First-principles data

According to GGA-PBE, the (11-20) surface of TiCu (P-6m2) (5.4 Å film) has an E$_{surf}$ of 1.5 J/m2.